First-principles data

* In4GaAs4Sb(010) surface in Cm, 8.6 Å thick: r2SCAN meta-GGA average nearest-neighbour interatomic distance 2.578 Å, vertical distance between the film's topmost and bottommost nuclei 7.521 Å, min. internuclear distance 2.430 Å
* Y2CoZn in Fm-3m, (110) surface, 7.2 Å film: DFT-LDA E_vac − E_F 3.55 eV